Computed values

Sr2SeS [P4/mmm, no. 123] (SL with (m, n) = (1, 1)) was studied in LDA, where its hole mass (harmonic mean over directions) equals 0.418 m_e.
Within GGA-PBE, Pd2GeSi [Pmc2_1, no. 26] is found to have a volume of 15.8 Å³ per atom.
Within GGA-PBE, InGaAl2P4 [P-4m2, no. 115] (SL with (m, n) = (2, 2)) (remark: doubtful) is found to have a mean electron mass of 0.31 electron masses.
Within r2SCAN+rVV10, a freestanding sheet of Ga2SeS (bilayer, parallel stacking, S over Se) (remark: doubtful) is found to have an electron affinity of 3.61 eV.
Within LDA (VWN), a freestanding sheet of VSSe (bilayer, parallel stacking, Se over S) is found to have a density of states within about 0.2 eV of the Fermi level of 0.844 states/eV per atom and a largest spin moment on one atom of 0.000 μB.
A freestanding sheet of WSeTe (2L, θ = 180°, Se atop Te) was studied in HSE03, where its calculated band gap equals 1.02 eV.
Within GGA-PBEsol, V6NiSi [P-4m2, no. 115] (SL with (m, n) = (2, 2)) is found to have an energy of formation of -0.34 eV per atom.
Within LDA, a freestanding sheet of TiSSe (2L, θ = 180°, S atop Ti) is found to have a density of states within about 0.2 eV of the Fermi level of 0.276 states/eV per atom.
Within GGA-PBEsol, 3R-ScAgO2 is found to have a volume of 13.6 Å³ per atom.
Within rev-vdW-DF2, a freestanding sheet of CrPI is found to have a density of states within about 0.2 eV of the Fermi level of 0.646 states/eV per atom, a spin polarisation near the Fermi level of 99.18 % and a largest spin moment on one atom of 2.298 μB.
Within PET-OMat-S (machine-learned potential), CuAgPdSn [Pm] (1 + 1 superlattice) is found to have a bulk modulus of 107 GPa.
Within HSE, a freestanding sheet of GeC is found to have an electron affinity of 2.38 eV.
Within PBE+D3(BJ), a freestanding sheet of YCl is found to have a lattice constant a of 3.675 Å, a mean distance to the nearest neighbour of 2.762 Å and a height between the outermost atoms of 6.365 Å.
SiGe [Pmma, no. 51] (SL with (m, n) = (4, 4)) was studied in Tersoff (force field), where its volume equals 21.3 Å³ per atom.
VCrMo2N4 [P-3m1, no. 164] (SL with (m, n) = (1, 1)) was studied in GGA-PBE (remark: doubtful), where its density equals 7.853 g/cm³, its mean distance to the nearest neighbour equals 2.086 Å, its lattice constant a equals 2.805 Å, its lattice constant c equals 10.88 Å, its mean distance from Cr to its 6 nearest neighbours equals 2.047 Å and its mean distance from V to its 6 nearest neighbours equals 2.071 Å.
Within GGA-PBE, PtRuNi2Si2Ge2 [P1, no. 1] (SL with (m, n) = (2, 2)) is found to have an energy of formation of -0.45 eV per atom.